Simulation summary

We ran r2SCAN on ordered Zr2PtPdAl0.5Ga1.5 in #44 and found that its near-Fermi-level density of states (DOS, window half-width ≈ 0.4 eV) is 0.598 states/eV per atom and its mixing enthalpy with respect to P-6m2 Zr2PtPdGa2 and P-6m2 Zr2PtPdAl2 is -5.889 meV per atom.
We ran PBEsol on Sb substituting for Si (site 1 of 2) in MoSi7C8 in I-4m2 (1 in 14) and found that its near-Fermi-level density of states (DOS, window half-width ≈ 0.4 eV) is 0.255 states/eV per atom, its M_tot per cell is 0.000 μ_B and its maximum spin magnetic moment on a single atom is 0.000 μ_B.
When a neutral nickel vacancy (site 3 of 3) in Y2Ni4ZnAs3 in #115 (calculated in a cell of 30 atoms) is calculated with PBEsol, the near-Fermi-level density of states (DOS, window half-width ≈ 0.4 eV) is 0.585 states/eV per atom.
We ran r2SCAN on a neutral rhodium vacancy (site 4 of 4) in Ti2IrRh9 in #123 (calculated in a cell of 48 atoms) and found that its near-Fermi-level density of states (DOS, window half-width ≈ 0.4 eV) is 0.890 states/eV per atom.
We ran PBEsol on a neutral platinum vacancy (9-fold site) in ThPtAl in #157 (calculated in a cell of 54 atoms) and found that its near-Fermi-level density of states (DOS, window half-width ≈ 0.4 eV) is 0.551 states/eV per atom.
We ran HSE12s on SrMo6Se8 in R-3 and found that its near-Fermi-level density of states (DOS, window half-width ≈ 0.4 eV) is 0.317 states/eV per atom.
When neutral interstitial hydrogen in Ti7Co3 in #186 (calculated in a cell of 40 atoms) is calculated with LDA, the near-Fermi-level density of states (DOS, window half-width ≈ 0.4 eV) is 1.225 states/eV per atom.
We ran optB88-vdW on a neutral platinum interstitial in SrZr2Pt2 in #139 (calculated in a cell of 25 atoms) and found that its near-Fermi-level density of states (DOS, window half-width ≈ 0.4 eV) is 0.567 states/eV per atom.
We ran optB88-vdW on Ca4AuBi3 in P4/mmm and found that its near-Fermi-level density of states (DOS, window half-width ≈ 0.4 eV) is 0.328 states/eV per atom.
We ran PBEsol on CaAuZn3 in #15 and found that its near-Fermi-level density of states (DOS, window half-width ≈ 0.4 eV) is 0.433 states/eV per atom.
We ran mBEEF on neutral cobalt on the nickel site in MgCoNi2C in #123 (calculated in a cell of 30 atoms) and found that its near-Fermi-level density of states (DOS, window half-width ≈ 0.4 eV) is 0.623 states/eV per atom.
When Mn3CdGe2 in #191 is calculated with r2SCAN, the near-Fermi-level density of states (DOS, window half-width ≈ 0.4 eV) is 0.485 states/eV per atom, the spin polarization near EF is -30.37 %, the G_VRH is 43.56 GPa, the polycrystalline Young's modulus (Hill) is 108.8 GPa, the second-order elastic constant C11 is 110.5 GPa and the second-order elastic constant C12 is 44.42 GPa.
We ran HSE06 on a neutral titanium interstitial in Ti4N in #221 (calculated in a cell of 35 atoms) and found that its near-Fermi-level density of states (DOS, window half-width ≈ 0.4 eV) is 0.619 states/eV per atom.
We ran vdW-DF2 on CaPtPb2O6 in #65 and found that its near-Fermi-level density of states (DOS, window half-width ≈ 0.4 eV) is 0.305 states/eV per atom.
When a sodium substitutional on strontium (15-fold site) in Sr3PtSn3 in #2 (1/12 substitution) is calculated with r2SCAN, the near-Fermi-level density of states (DOS, window half-width ≈ 0.4 eV) is 0.408 states/eV per atom.
We ran r2SCAN on a carbon substitutional on nitrogen (site 3 of 3) in Hf5NbN6 in #187 (1/24 substitution) and found that its near-Fermi-level density of states (DOS, window half-width ≈ 0.4 eV) is 0.250 states/eV per atom.
We ran PBEsol on a niobium substitutional on copper in eta-carbide-type Ti4Cu2O (1/8 substitution) and found that its near-Fermi-level density of states (DOS, window half-width ≈ 0.4 eV) is 0.903 states/eV per atom, its M_tot per cell is 0.001 μ_B and its maximum spin magnetic moment on a single atom is 0.000 μ_B.
We ran r2SCAN on VZn3Pt5 in #44 and found that its near-Fermi-level density of states (DOS, window half-width ≈ 0.4 eV) is 0.612 states/eV per atom.
When a manganese substitutional on copper (site 1 of 2) in AgCu6In in #187 (1/18 substitution) is calculated with PBEsol, the near-Fermi-level density of states (DOS, window half-width ≈ 0.4 eV) is 0.309 states/eV per atom, the spin polarization near EF is -12.50 %, the M_tot per cell is 4.033 μ_B and the maximum spin magnetic moment on a single atom is 3.619 μ_B.
We ran OFR2 on a neutral tin vacancy in HfZrSn in #62 (calculated in a cell of 24 atoms) and found that its near-Fermi-level density of states (DOS, window half-width ≈ 0.4 eV) is 0.938 states/eV per atom.
We ran LDA on LaPtCu4 in #187 and found that its near-Fermi-level density of states (DOS, window half-width ≈ 0.4 eV) is 0.472 states/eV per atom.
We ran PBEsol on Co2NiRu5Ge2Si6 in P1 and found that its near-Fermi-level density of states (DOS, window half-width ≈ 0.4 eV) is 0.564 states/eV per atom and its mixing enthalpy with respect to R3 CoNi3GeSi3 and R3 CoRu3GeSi3 is -18.48 meV per atom.
When ZrNiB4 in #65 is calculated with r2SCAN, the near-Fermi-level density of states (DOS, window half-width ≈ 0.4 eV) is 0.292 states/eV per atom.
When a copper substitutional on silver in LaRhAgGa2 in #67 (1/6 substitution) is calculated with PBEsol, the near-Fermi-level density of states (DOS, window half-width ≈ 0.4 eV) is 0.538 states/eV per atom.